crystal, symmetry, case, theory, result, measured
PtLuBa, No. 129, -, r2SCAN+rVV10, E_form -0.84 eV per atom, -
PbBiO₅P, No. 2, -, DD-r2SCANH with spin-orbit coupling, calculated band gap 5.34 eV, -
Zr₂CsTe₃, No. 187, -, PBEsol, net magnetic moment μ 0.00 μB per atom, -
AcGaO₃(11-20) surface, No. 167, -, r2SCAN, γ_surf 1.27 J/m^2, -
GaP with 2×10¹⁶ cm⁻³ Mg at +0.6% strain, -, -, VASP (PBEsol), dopant ionisation energy 42.7 meV; r_rms 2.61 nm, -
"MgO: MgO with 2 B and 1 N added, and 1 Mg and 1 O removed, in charge state +1, structure 8ac013", -, -, our DFT code (PBEsol), relative energy (starting structure = 0) -0.39 eV, -
BaSbO2Cl, Cmcm, -, HSE06, calculated minimum direct band gap 3.99 eV, -
MgAuAs, F-43m, (110) surface, r2SCAN, electron work function 4.25 eV, -
Ir₄PuB₄, No. 86, -, r2SCAN, volumetric mass density 15.16 g/cm3; formation energy ΔE_cp relative to the most competing phases -27 meV/atom; cohesive energy 6.85 eV per atom; electronic DOS g(E_F) 0.28 per eV per atom, -
Cu₂Ba₄S₃(01-11) surface, No. 164, -, PBE, γ_surf 0.55 J/m^2, -
AlNa₃Te₃, No. 15, gap: HSE06, the Bethe-Salpeter equation (on r2SCAN's bands), BSE binding energy of the lowest singlet exciton 0.527 eV; energy of the first non-dark singlet exciton relative to the lowest singlet 159 meV; singlet–triplet exchange splitting of the lowest exciton 135.3 meV, -
Tl₂SiP₂, No. 72, -, r2SCAN+rVV10, volumetric mass density 6.64 g/cm3; formation energy ΔE_cp relative to the most competing phases 87 meV/atom; cohesive energy 3.34 eV per atom; electronic DOS g(E_F) 0.17 per eV per atom, -
calcio-olivine (Ca₂SiO₄), -, -, r2SCAN, E_form -3.33 eV per atom, "formation enthalpy = -546.2 kcal/mol (γ, 298 K)"
SnCaS₃, No. 148, -, PBEsol, E_form -1.07 eV per atom, -
Y₂NBr₂, No. 166, -, rev-vdW-DF2, atomic volume 22.2 A^3/atom, -
HfPb₂O₆(100) surface, No. 60, -, r2SCAN+rVV10, ionisation energy I at the semilocal level 8.38 eV; electron affinity (semilocal DFT) 6.98 eV, -